First-principles data

With DFT-r2SCAN, we obtain for YRhGa5 [P4/mmm] a Fermi-level DOS projected onto Y 4d orbitals (per eV per Y atom) of 0.30, a Fermi-level DOS projected onto Rh 4d orbitals (per eV per Rh atom) of 0.27, a Fermi-level DOS projected onto Ga 4s orbitals (per eV per Ga atom) of 0.041 and a Fermi-level DOS projected onto Ga 4p orbitals (per eV per Ga atom) of 0.19.
With DFT-r2SCAN, we obtain for Ni3PtGa3Al [#146] a g(E_F) of 0.28 per eV per atom.